DFT results

Compound; Space group; Functional; Conductivity mass with 10²¹ holes per cm³ at 600 K [mₑ]; Seebeck coefficient with 10²¹ holes per cm³ at 600 K from the bands alone [μV/K]; Ratio of the best axis's peak power factor with electrons at 600 K to the worst axis's at that doping; Ratio of the best axis's peak power factor with holes at 600 K to the worst axis's at that doping; Complexity factor with 10²¹ electrons per cm³ at 600 K; Complexity factor with 10²¹ holes per cm³ at 600 K
SrO2; C2/c, no. 15; Boltzmann transport at a constant relaxation time (r2SCAN's bands fitted to HSE06's, with spin-orbit coupling); 4.73; 256; 30.6; 4.4; 7.8; 2.1
CaGeTe2; R-3m, no. 166; Boltzmann transport at a constant relaxation time (r2SCAN's bands fitted to HSE06's, with spin-orbit coupling); 0.96; 92; 1.4; 2.5; 7.2; 2.2